Computed values

Q: What does r2SCAN give for Zn4Ag4Sr3 (Immm)?
A: The worst-axis ρ0λ is 18.4 ×10⁻¹⁶ Ω m².

Task: estimate the r2SCAN result for AlGa2Sr6 (Immm).
Answer: worst-axis ρ0λ 57.8 ×10⁻¹⁶ Ω m² and transport spin polarisation -21 %

Task: estimate the r2SCAN result for Ni2CaSi (Pmmn).
Answer: worst-axis ρ0λ 139 ×10⁻¹⁶ Ω m²

Q: What does r2SCAN give for Tm2NiSn6 (Cmmm)?
A: The worst-axis ρ0λ is 46.0 ×10⁻¹⁶ Ω m².

Task: estimate the r2SCAN result for AgPt3B (Imm2).
Answer: worst-axis ρ0λ 20.3 ×10⁻¹⁶ Ω m²

Task: estimate the r2SCAN result for Zn2AuAg8 (C2/m).
Answer: worst-axis ρ0λ 11.5 ×10⁻¹⁶ Ω m²

Task: estimate the r2SCAN result for ordered Pd2Sb0.5P0.5 (Cmc21).
Answer: worst-axis ρ0λ 23.6 ×10⁻¹⁶ Ω m²

Task: estimate the r2SCAN result for MnTi6P2 (P-62m).
Answer: worst-axis ρ0λ 38.8 ×10⁻¹⁶ Ω m² and transport spin polarisation 43 %

Q: What does r2SCAN give for ZrHf4Sc3 (Pmm2)?
A: The worst-axis ρ0λ is 26.1 ×10⁻¹⁶ Ω m².

Task: estimate the r2SCAN result for ordered Sc2Ga2.5Al0.5 (P4/m).
Answer: worst-axis ρ0λ 18.1 ×10⁻¹⁶ Ω m²

Q: What does r2SCAN give for Sn4Pt3IrSc2 (P-4m2)?
A: The worst-axis ρ0λ is 19.4 ×10⁻¹⁶ Ω m².

Q: What does r2SCAN give for InRh2Si (P4/mmm)?
A: The worst-axis ρ0λ is 17.1 ×10⁻¹⁶ Ω m².

Q: What does r2SCAN+rVV10 give for La3Pt2 (R-3m)?
A: The worst-axis ρ0λ is 25.1 ×10⁻¹⁶ Ω m² and the transport spin polarisation is 4 %.

Task: estimate the r2SCAN result for AlAuY2 (P4/mmm).
Answer: worst-axis ρ0λ 14.2 ×10⁻¹⁶ Ω m²

Q: What does r2SCAN+rVV10 give for Pt4SrBa2Sb3 (P-4m2)?
A: The worst-axis ρ0λ is 46.6 ×10⁻¹⁶ Ω m².

Task: estimate the r2SCAN result for Cr2SbS2 (P21/m).
Answer: worst-axis ρ0λ 128 ×10⁻¹⁶ Ω m²

Task: estimate the r2SCAN result for GaPbTeO6 (P-31c).
Answer: worst-axis ρ0λ 33.6 ×10⁻¹⁶ Ω m²

Q: What does r2SCAN+rVV10 give for La5AsSe4 (I4/mmm)?
A: The worst-axis ρ0λ is 21.1 ×10⁻¹⁶ Ω m².

Q: What does r2SCAN give for FeSc3C4 (Immm)?
A: The worst-axis ρ0λ is 44.8 ×10⁻¹⁶ Ω m².

Task: estimate the r2SCAN result for In2ZrY (Cmmm).
Answer: worst-axis ρ0λ 25.3 ×10⁻¹⁶ Ω m²

Task: estimate the r2SCAN result for ScY (C2/m).
Answer: worst-axis ρ0λ 74.4 ×10⁻¹⁶ Ω m²

Task: estimate the r2SCAN result for Zr3MnSe6 (R-3).
Answer: worst-axis ρ0λ 141 ×10⁻¹⁶ Ω m²

Q: What does r2SCAN give for Co5Si3 (P63/mcm)?
A: The worst-axis ρ0λ is 32.8 ×10⁻¹⁶ Ω m² and the transport spin polarisation is 60 %.

Q: What does r2SCAN give for Y2HfIr2In3 (Amm2)?
A: The worst-axis ρ0λ is 30.1 ×10⁻¹⁶ Ω m².